First-principles data

Compound, Space group, System, Functional, IP [eV], experiment
orthorhombic ordered Ga0.8Al0.2As(100) surface, Imm2, film thickness 6.0 Å, DFT (r2SCAN), 5.3, -
brannerite-type cadmium metavanadate(010) surface, -, film thickness 3.5 Å, DFT-PBEsol, 7.6, -
InSb, -, "(110) film, about 9 Å thick, with P for the outermost Sb", DFT-PBEsol, 4.9, -
cubic MgO (magnesium oxide), Fm-3m, "(001) surface plane, film thickness 8.4 Å", DFT-PBE, 5.1, MgO (Fm-3m): ionisation energy 6.7 eV (MIES)
monoclinic BiSb3Se2Te4, Cm, "2D sheet, 1-layer slab", hybrid DFT (HSE06), 5.2, -
monoclinic WMoS2Se2, Cm, "2D sheet, 1-layer slab", DFT (LDA), 5.7, -
trigonal GaAl2Sb3(11-20) surface, P3m1, film thickness 8.8 Å, DFT-PBE, 4.8, -
monoclinic Hf2ZrS6, C2/m, "2D sheet, 1-layer slab", DFT-PBEsol, 6.3, -
HfZrO4, -, "(010) film, about 10 Å thick (on the ordered crystal's own axes)", rev-vdW-DF2, 7.3, -
M'-YTaO4, P2/c, "(010) surface, 11.1 Å film", DFT (LDA), 7.7, -
tetragonal Na3PSe4 (sodium tetraselenophosphate), P-42_1c, "(001) surface plane, film thickness 11.2 Å", PBE0@PBE, 6.5, -
rock-salt magnesium sulfide(001) surface, -, film thickness 12.9 Å, DFT (r2SCAN), 5.7, -